DFT results

When Li₁₂Na₃RbSi₄O₁₆ [No. 87] is calculated with HSE06 hybrid DFT, the calculated E_g^dir is 6.69 eV and the calculated band gap in the presence of spin-orbit coupling is 6.59 eV.